Computed values

rev-vdW-DF2 gives an ordered monolayer of the phosphonic acid C12H27O3P (R-PO(OH)2 → RPO3* + H2, R = dodecyl) on Cu(100) (clean surface) (Γ = 5.26 molecules nm⁻², 2/cell) a number of gauche dihedrals in the tail chains of 0 per cell, an average number of molecule–surface bonds of 4.5 per molecule and an average length of the bonds between the molecule's oxygen and surface copper of 2.02 Å.